Computed values

Within the Bethe-Salpeter equation for an X-ray absorption spectrum (on r2SCAN's bands), (HF)3(NF3) (R-3, No. 148) is found to have a BSE absorption cross-section at the first N K-edge peak of 25.127 Mb.